DFT (r2SCAN) predicts that K3AgAu2Cl6 (C2/m, no. 12) has an E_form of -1.28 eV per atom.
hybrid DFT (HSE06) predicts that KBaLaWO6 (F-43m, no. 216) has an E_form of -2.74 eV per atom.
DFT (PBEsol) gives InAlAsSb (P2221, no. 17) an E_form of -0.17 eV per atom.
WC gives KTl2TaSe4 (I-42m, no. 121) an E_form of -0.71 eV per atom.
optB88-vdW predicts that TiPtPdZn (I-4m2, no. 119) has an E_form of -0.74 eV per atom.
DFT (PBEsol) predicts that antiperovskite SnY3C has an E_form of -0.73 eV per atom.
DFT (r2SCAN) gives Lu3Si2N3O4 (I-4m2, no. 119) an E_form of -2.42 eV per atom.
DFT-LDA gives AuCuSb2 (Amm2, no. 38) (remark: doubtful: it includes the strain energy of another functional's geometry) an E_form of 0.03 eV per atom.
rSCAN gives HfPd5Al (P4/mmm, no. 123) (remark: doubtful: it includes the strain energy of another functional's geometry) an E_form of -0.83 eV per atom.
rSCAN predicts that LiCuAl2O4 (R-3m, no. 166) (1/1 superlattice) (remark: doubtful: it includes the strain energy of another functional's geometry) has an E_form of -2.58 eV per atom.
DFT (r2SCAN) predicts that Cs2LiYI6 (Fm-3m, no. 225) has an E_form of -1.82 eV per atom.
hybrid DFT (HSE06) predicts that Ti5Ir (Cmmm, no. 65) (remark: doubtful: it includes the strain energy of another functional's geometry) has an E_form of -0.39 eV per atom.
WC gives rutile ruthenium dioxide (remark: doubtful: it includes the strain energy of another functional's geometry) an E_form of -1.12 eV per atom. Measurements on RuO2 (P42/mnm) find a formation enthalpy of -72.8 kcal/mol, or -1.05 eV/atom (298 K).
PET-MAD-S 1.6 (machine-learned potential) predicts that KHCl2 (I4/mcm, no. 140) has an E_form of -1.43 eV per atom.
PET-OMat-S (machine-learned potential) gives Pd5IrAg2 (P2/m, no. 10) an E_form of 0.03 eV per atom.
DFT (r2SCAN) predicts that GaAl2As2Bi (Cm, no. 8) has an E_form of -0.34 eV per atom.
DFT (r2SCAN) gives Ba2Zn2SiSn (P-6m2, no. 187) an E_form of -0.53 eV per atom.
DFT (r2SCAN) gives Cd3STe2 (Cmc21, no. 36) an E_form of -0.64 eV per atom.
rVV10 gives WHf3O8 (P-6m2, no. 187) an E_form of -2.57 eV per atom.
DFT-LDA predicts that ScGaAl2N4 (P2/m, no. 10) has an E_form of -1.46 eV per atom.
DFT (r2SCAN) gives YScO3 (R32) an E_form of -3.81 eV per atom.
DFT (PBEsol) predicts that RbLi2TeF (P4/mmm, no. 123) has an E_form of -1.45 eV per atom.
DFT (PBEsol) predicts that Ga2AlBSb4 (P-42m, no. 111) has an E_form of 0.10 eV per atom.
DFT (PBEsol) predicts that CdHgTe2 (R3m, no. 160) has an E_form of -0.26 eV per atom.
r2SCAN+D4 gives Al4Sb3As (P21, no. 4) an E_form of -0.18 eV per atom.
DFT (PBEsol) gives Rh2CuGa (Fm-3m, no. 225) an E_form of -0.37 eV per atom.
r2SCAN+D3(BJ)-ATM predicts that Fr2AgBiBr6 (Fm-3m, no. 225) has an E_form of -1.46 eV per atom.
DFT (PBEsol) predicts that Ba2ZnGe (Amm2, no. 38) has an E_form of -0.39 eV per atom.
DFT (PBEsol) predicts that ZrMo2CN2 (Imm2, no. 44) has an E_form of -0.68 eV per atom.
SCAN predicts that GaAlSb2 (Pmc21, no. 26) (remark: doubtful: it includes the strain energy of another functional's geometry) has an E_form of -0.18 eV per atom.
r2SCAN+SOC gives Hf3Ti3Mo2Ga4 (C2/m, no. 12) an E_form of -0.45 eV per atom.
optPBE-vdW predicts that Ba3Cr2S6 (I4/mmm) has an E_form of -1.62 eV per atom.